DFT results

1. HfO2/SiO2 dielectric stack on the (001) surface of Si0.75Ge0.25 constrained in plane to the Si lattice constant, added B atom (bonded to 1 O at 1.33 Å and 2 Ge at 2.07 to 2.08 Å; 0.9 Å into the Si0.75Ge0.25 from the Si0.75Ge0.25/SiO2 interface at the channel's lower face) at a Si dangling bond (backed by two Ge and one O) with B in place of the Si (charge 0; 0.9 Å into the Si0.75Ge0.25 from the Si0.75Ge0.25/SiO2 interface at the channel's lower face) in a stack: r2SCAN ΔSCF on HSE06 geometries (remark: atoms' shifts narrowly missed their lab check; one small model of the interface; the alloy is an ordered stand-in; a final state kept from drawing electrons into an empty level) core-level B 1s binding energy (from the valence band maximum of Si0.75Ge0.25, calibrated to one measured line) 190.09 eV